Simulation summary

Within DFT-HSE06, a (1 1 0) slab of Fe4CoGa (P4/mmm, no. 123) (8.1 Å slab) is found to have a calculated band gap of 0.00 eV.
A neutral Mo antisite on the Cr site (MoCr) in NbMoCr4 (F-43m, no. 216) (24-atom simulation cell) was studied in DFT-HSE06, where its density of states within about 0.4 eV of the Fermi level equals 0.833 states/eV per atom.
Within PBEsol+DMFT, Fe2CoSn (F-43m, no. 216) is found to have a largest lasting moment of a d shell in the paramagnet of 2.524 μB and a largest instantaneous moment of a d shell of 2.730 μB.
CaLa6Te8 (I4/mmm, no. 139) was studied in DFT (LDA) (remark: doubtful), where its density of states within about 0.4 eV of the Fermi level equals 0.400 states/eV per atom.
A neutral Hg interstitial in Cd3Hg3SeTe5 (P3m1) (36-atom cell) was studied in DFT-HSE06, where its calculated widest gap near the Fermi level equals 0.452 eV and its calculated gap between filled and empty levels equals 0.452 eV.
A 2D form of NaAlP2Se6 (C2, no. 5) (3 layers thick) was studied in rVV10, where its ionization energy equals 6.07 eV.
NbW3Mo6 (P2_1/m, no. 11) was studied in DFT-PBEsol, where its volume equals 15.6 Å³/atom.
La2Pd4ZnHg3 (C222) was studied in BEEF-vdW, where its volume equals 23.0 Å³/atom.
Within DFT-HSE06, a neutral Se monovacancy (VSe) (next to 3 Bi) in a sheet of BiAsSe3 (45-atom simulation cell) is found to have an ionization energy of 5.53 eV.
Within vdW-DF-cx, a (0 0 1) slab of FePd2Ni6 (C2/m, no. 12) (10.8 Å slab) (remark: doubtful: it includes the strain energy of another functional's geometry) is found to have a surface energy of 2.44 J/m2.
When undoped GeO2 (hexagonal, quartz type, P3121) is measured, the band gap is 6.6 eV. A Cd dopant on a Ge site (CdGe) in hexagonal GeO2 (16.7% Cd-doped) was studied in MS2, where its calculated widest gap near the Fermi level equals 1.760 eV and its calculated gap between filled and empty levels equals 0.981 eV.
Sr3Al2Si2 (C2/m, no. 12) was studied in DFT-r2SCAN, where its lattice constant a equals 6.418 Å, its lattice constant b equals 19.19 Å and its lattice constant c equals 4.205 Å.